Calculated properties

[r²SCAN+rVV10] barium strontium telluride Ba2SrTe3 (P-3m1): vibrational Helmholtz free energy at 50 K = 15 meV/atom, vibrational Helmholtz free energy at 100 K = 6 meV/atom, vibrational Helmholtz free energy at 200 K = -26 meV/atom, vibrational Helmholtz free energy at 298 K = -71 meV/atom, vibrational Helmholtz free energy at 600 K = -251 meV/atom, vibrational Helmholtz free energy at 1000 K = -551 meV/atom